compound	symmetry	system	method	cell volume per atom [A^3/atom]
monoclinic ordered Ta0.5Nb0.5NiAl2	#8	+1.5% biaxial strain parallel to (001)	PBEsol	14.5